According to r²SCAN, a neutral O monovacancy (v(O)) in Zn2VO4 (#74) (oxygen chemical potential at its upper limit) has a defect formation enthalpy ΔH_f of 4.14 eV.
At the r²SCAN level, a neutral N monovacancy (V(N)) in MnAm2N3 (#71) (nitrogen chemical potential at its upper limit) shows a defect formation enthalpy ΔH_f of 1.55 eV.
At the HSE level, a neutral O monovacancy (V(O)) in Zn3BeO4 (#121) (oxygen chemical potential at its upper limit) shows a defect formation enthalpy ΔH_f of 4.09 eV.
At the r²SCAN level, a neutral Y monovacancy (V(Y)) in Y12Co5Ga (#71) (yttrium chemical potential at its upper limit) shows a defect formation enthalpy ΔH_f of 2.28 eV.